compound  symmetry  system  method  E_f [eV]
SrZn(SeO3)2  P21/c  neutral V_O center, 4e site (0.1, 0.52, 0.73), under O-rich conditions  r2SCAN meta-GGA  2.75